First-principles data

compound & space group & case & theory & result \\
\hline
MgNScZr$_{2}$ & P4/mmm, No. 123 & +2.4% isotropic strain within the (001) plane & HSE & D(E) averaged from about 0.2 eV below to about 0.2 eV above E$_{F}$ 0.383 states/eV per atom; E$_{strained}$ − E$_{unstrained}$ 18.14 meV per atom; average in-plane stress (tensile positive) 6.270 GPa \\
AlTi & Cm, No. 8 & - & r²SCAN+rVV10 & D(E) averaged from about 0.2 eV below to about 0.2 eV above E$_{F}$ 0.465 states/eV per atom \\
ordered GaAs$_{0.4}$Sb$_{0.6}$ & R$\bar{3}$m, No. 166 & - & HSE & D(E) averaged from about 0.2 eV below to about 0.2 eV above E$_{F}$ 0.384 states/eV per atom \\
GeNiPtSi & Pmm2, No. 25 & under 5 GPa & HSEsol & D(E) averaged from about 0.2 eV below to about 0.2 eV above E$_{F}$ 0.166 states/eV per atom; Fermi velocity averaged over the Fermi surface 8.004 10⁵ m/s \\
FeGeN2 & P63/mmc & - & GGA-PBEsol & D(E) averaged from about 0.2 eV below to about 0.2 eV above E$_{F}$ 0.415 states/eV per atom; spin polarisation of the electronic states near the Fermi level -13.25 %; largest atomic spin magnetic moment 1.473 Bohr magnetons \\
BInSb$_{2}$ & P$\bar{4}$m2, No. 115 & - & GGA-PBEsol & D(E) averaged from about 0.2 eV below to about 0.2 eV above E$_{F}$ 0.145 states/eV per atom \\
TiPt2Se5Te & Cm & at 6 GPa & BEEF-vdW & D(E) averaged from about 0.2 eV below to about 0.2 eV above E$_{F}$ 0.210 states/eV per atom \\
NiAs-type ScTe & - & uniaxially strained by -1.5% along [11$\bar{2}$0] & DFT-LDA & D(E) averaged from about 0.2 eV below to about 0.2 eV above E$_{F}$ 0.781 states/eV per atom; Fermi velocity averaged over the Fermi surface 3.228 10⁵ m/s; E$_{strained}$ − E$_{unstrained}$ 1.397 meV per atom; axial stress under uniaxial loading (tensile positive) -1.180 GPa \\
ordered Hf$_{0.75}$Zr$_{0.25}$N & Cmmm, No. 65 & - & HSE & D(E) averaged from about 0.2 eV below to about 0.2 eV above E$_{F}$ 0.223 states/eV per atom \\
IrMoO$_{6}$Ru & P3m1, No. 156 & -1% isotropic strain within the (0001) plane & GGA-PBEsol & D(E) averaged from about 0.2 eV below to about 0.2 eV above E$_{F}$ 0.341 states/eV per atom; spin polarisation of the electronic states near the Fermi level -11.14 %; largest atomic spin magnetic moment 1.245 Bohr magnetons; E$_{strained}$ − E$_{unstrained}$ 3.228 meV per atom; average in-plane stress (tensile positive) -5.127 GPa \\
Al$_{3}$Sr$_{2}$ & Fdd2, No. 43 & constrained to the Ca$_{2}$Al$_{3}$ lattice & r²SCAN+D3(BJ)+SOC & D(E) averaged from about 0.2 eV below to about 0.2 eV above E$_{F}$ 0.548 states/eV per atom \\
BCo & Pnma, No. 62 & - & WC & D(E) averaged from about 0.2 eV below to about 0.2 eV above E$_{F}$ 0.209 states/eV per atom \\